{"compound": "amorphous SiO2 with a surface OH density of 4.1 nm⁻²", "system": "band of the antisymmetric Si-O stretch of O bonded to two Si (one mode per cell) at the reacting site before the step O-SiHCl2* + H2O → O-SiHCl(OH)* + HCl (earlier: SiHCl3 binds at O-H and loses Cl as HCl), 1.5 nm² supercell", "method": "PBEsol", "remark": "one small patch, and a learned potential made the glass", "mean length of the stretching bonds [Å]": 1.621}
{"compound": "Si(100)-(2×1), with one NH2 and one H on each dimer, and every NH2 on the same side of the row", "system": "band of the symmetric N-H stretch of NH2 bonded to Si (the higher in wavenumber of 2 such; one mode per cell) at the reacting site after the step N-H* + MoO2Cl2 → N-MoO2Cl* + HCl, 1.2 nm² cell", "method": "PBEsol", "remark": "the product may have lower forms", "mean length of the stretching bonds [Å]": 1.021}